- cobalt boride (Co₂B) [I4/mcm, #140], Au_Co center, 1 in 16: PBEsol+DMFT largest paramagnetic-state d-shell local moment at long times 0.572 μB, max. instantaneous d moment 1.525 μB
- ZnRhF6 [R-3], Mo substituting for Rh, 1 in 4: PBEsol+DMFT largest paramagnetic-state d-shell local moment at long times 0.940 μB, max. instantaneous d moment 1.329 μB
- Ta₄Au intermetallic, (001) film, about 11 Å thick ({110} on the underlying cubic axes), with V for the outermost Ta: PBEsol+DMFT largest paramagnetic-state d-shell local moment at long times 1.039 μB, max. instantaneous d moment 2.201 μB, m*/m_band 1.797
- chromium platinum palladium phosphide (CrPt₄PdP) [P4/mmm, #123], Pd_P⁰ center, 28-atom cell: PBEsol+DMFT largest paramagnetic-state d-shell local moment at long times 3.370 μB, max. instantaneous d moment 3.646 μB
- C15 ZrCo₂: PBEsol+DMFT largest paramagnetic-state d-shell local moment at long times 0.234 μB, max. instantaneous d moment 1.478 μB
- γ′-Ni₃Al [Pm3̄m, #221]: PBEsol+DMFT largest paramagnetic-state d-shell local moment at long times 0.154 μB, max. instantaneous d moment 0.999 μB, m*/m_band 1.656
- barium copper oxide (Ba₂CuO₃) [Immm, #71], Ge_Cu center, 1 in 5: PBEsol+DMFT (remark: doubtful: the run may have ended in a false, metastable or unconverged electronic or spin state) largest paramagnetic-state d-shell local moment at long times 0.014 μB, max. instantaneous d moment 0.271 μB
- PtMn intermetallic [P4/mmm, #123], substitutional vanadium on the platinum site, 1 in 16: PBEsol+DMFT largest paramagnetic-state d-shell local moment at long times 3.682 μB, max. instantaneous d moment 3.825 μB
- Sr₂Cu₂CoO₂Se₂ [I4/mmm, #139], (100) facet, 3.9 Å film: PBEsol+DMFT largest paramagnetic-state d-shell local moment at long times 1.955 μB, max. instantaneous d moment 2.012 μB
- Cu6CrO8 [Fm-3m]: PBEsol+DMFT largest paramagnetic-state d-shell local moment at long times 2.075 μB, max. instantaneous d moment 2.327 μB
- CrSbSe₃ [Pnma, #62], Hg_Sb center, 1 in 8: PBEsol+DMFT largest paramagnetic-state d-shell local moment at long times 3.231 μB, max. instantaneous d moment 3.445 μB
- Ta₅Cr intermetallic [Cmmm, #65], V_Ta⁰ center (site 3 of 3), 24-atom cell: PBEsol+DMFT largest paramagnetic-state d-shell local moment at long times 0.453 μB, max. instantaneous d moment 2.026 μB
- tantalum oxide (Ta₂O₅) [Pmmn, #59], Rh_Ta center, 12.5% Rh: PBEsol+DMFT largest paramagnetic-state d-shell local moment at long times 1.022 μB, max. instantaneous d moment 1.644 μB
- β-GaS, Cr_Ga center, 1 in 16: PBEsol+DMFT largest paramagnetic-state d-shell local moment at long times 3.307 μB, max. instantaneous d moment 3.540 μB
- CoAuSn4 [P4/mmm]: PBEsol+DMFT largest paramagnetic-state d-shell local moment at long times 0.144 μB, max. instantaneous d moment 1.362 μB, m*/m_band 1.198
- RuPt₂Au intermetallic [R3̄m, #166], (112̄0) facet, 4.1 Å film: PBEsol+DMFT largest paramagnetic-state d-shell local moment at long times 0.530 μB, max. instantaneous d moment 1.708 μB, m*/m_band 1.206
- VPd9Sn2 [P4/mmm]: PBEsol+DMFT largest paramagnetic-state d-shell local moment at long times 1.678 μB, max. instantaneous d moment 2.406 μB
- calcium nickel antimonide (CaNiSb₂) [P4/nmm, #129]: PBEsol+DMFT largest paramagnetic-state d-shell local moment at long times 0.074 μB, max. instantaneous d moment 0.951 μB, m*/m_band 1.199
- Fe₂Co₃Pt₄ intermetallic [C2/m, #12], (001) facet, 15.0 Å film: PBEsol+DMFT largest paramagnetic-state d-shell local moment at long times 2.651 μB, max. instantaneous d moment 2.857 μB
- BaRuV2O8 [P-3m1], Mo substituting for V, 1 in 6: PBEsol+DMFT largest paramagnetic-state d-shell local moment at long times 1.327 μB, max. instantaneous d moment 1.825 μB
- RhCu₃Pd₂ intermetallic [P4/mmm, #123]: PBEsol+DMFT largest paramagnetic-state d-shell local moment at long times 0.307 μB, max. instantaneous d moment 1.219 μB, m*/m_band 1.228
- namansilite (NaMnSi₂O₆): PBEsol+DMFT largest paramagnetic-state d-shell local moment at long times 3.908 μB, max. instantaneous d moment 3.979 μB
- Cr3Si-type Ti₃Pt: PBEsol+DMFT largest paramagnetic-state d-shell local moment at long times 0.197 μB, max. instantaneous d moment 1.642 μB
- NiAu2Zn2 [C2/m], (001) surface, 10.6 Å film: PBEsol+DMFT largest paramagnetic-state d-shell local moment at long times 0.119 μB, max. instantaneous d moment 0.934 μB, m*/m_band 1.327